DFT results

Within r2SCAN+U, Bi4MnFe3O12 (No. 1) is found to have a mean free path at which the normalized cumulative κ_ph reaches 0.5 at 300 K in r²SCAN+U BTE calculations of 47.5 nm and a four-phonon contribution to the total scattering rate of heat-carrying phonons at 300 K (BTE, r2SCAN+U) of 14.0 %.

Within r2SCAN+U, Sr2MnHfO6 (No. 87) is found to have a mean free path at which the normalized cumulative κ_ph reaches 0.5 at 300 K in r²SCAN+U BTE calculations of 3.0 nm and a four-phonon contribution to the total scattering rate of heat-carrying phonons at 300 K (BTE, r2SCAN+U) of 15.1 %.